Simulation summary

With PET-OMAD-S+D3(BJ) (machine-learned potential), we obtain for calomel (mercurous chloride) (remark: without LO-TO splitting) a highest optical phonon frequency at Γ of 264 1/cm. When it is measured, the highest zone-centre phonon is 270 cm⁻¹ (A1g symmetric Hg-Cl stretch, Raman).

With DFT-PBE, we obtain for MnFePtNi (No. 47) an a-axis lattice constant of 3.658 Å, a b-axis length of 3.778 Å, a c-axis lattice parameter of 3.791 Å, a crystal density of 11.55 g/cm^3, an average distance from each atom to its closest neighbor of 2.630 Å and a minimum first-shell distance around Ni of 2.630 Å.